Simulation summary

Formula & Space group & System & Method & Remark & Absorption onset (α = 1 μm⁻¹) [eV] \\
\hline
RuOsSi$_4$ & Cmce, no. 64 & gap: HSE06, wavelength: 589, thickness: 500 & r2SCAN with independent particles and HSE06's gap, where absorption reaches 1 per μm & by direct transitions alone, 0.74 eV above the indirect gap & 1.94 \\
K2TaNbO6 & P4mm & gap: HSE06, wavelength: 589, thickness: 500 & r2SCAN with independent particles and HSE06's gap, where absorption reaches 1 per μm & by direct transitions alone, 0.88 eV above the indirect gap & 3.85 \\
Pb3Hf2O10 & Pbcn & gap: G0W0, wavelength: 589, thickness: 500 & r2SCAN with independent particles and G0W0's gap, where absorption reaches 1 per μm & - & 1.87 \\
MgBe$_2$(PO$_4$)$_2$ & C2/c, no. 15 & gap: HSE06, wavelength: 589, thickness: 500 & r2SCAN with independent particles and HSE06's gap, where absorption reaches 1 per μm & by direct transitions alone, 0.60 eV above the indirect gap & 8.30 \\